First-principles data

formula	space group	system	method	work function [eV]
GdCuGe	P63/mmc	(11-20) surface, 6.3 Å film	DFT (PBEsol)	4.05
Au6Cu5In	-	slab cut parallel to the (001) plane, around 13 Å thick, {110} surface in the parent cubic setting	r2SCAN meta-GGA	5.00